{"compound": "Ni9Al4Si12", "space_group": "F-43m, No. 216", "method": "r2SCAN meta-GGA", "cohesive energy per atom [eV atom⁻¹]": 4.93, "DOS at the Fermi level [per eV per atom]": 0.218}
{"compound": "CdZn3In4Ge4N12", "space_group": "P1, No. 1", "method": "r2SCAN meta-GGA", "cohesive energy per atom [eV atom⁻¹]": 3.85}
{"compound": "Ti2AgN", "space_group": "P-3m1, No. 164", "method": "r2SCAN meta-GGA", "cohesive energy per atom [eV atom⁻¹]": 5.28, "DOS at the Fermi level [per eV per atom]": 0.608}
{"compound": "Ni8GaAl", "space_group": "R-3m, No. 166", "method": "r2SCAN meta-GGA", "cohesive energy per atom [eV atom⁻¹]": 4.62, "DOS at the Fermi level [per eV per atom]": 0.835}
{"compound": "LiYHf5Zr10O30", "space_group": "P1", "method": "r2SCAN meta-GGA", "cohesive energy per atom [eV atom⁻¹]": 7.40}
{"compound": "BeSi2C3", "space_group": "P63/mmc, No. 194", "method": "r2SCAN meta-GGA", "cohesive energy per atom [eV atom⁻¹]": 5.93}
{"compound": "La3Th2Ti2N8", "space_group": "I4mm, No. 107", "method": "r2SCAN meta-GGA", "cohesive energy per atom [eV atom⁻¹]": 6.51, "DOS at the Fermi level [per eV per atom]": 0.11}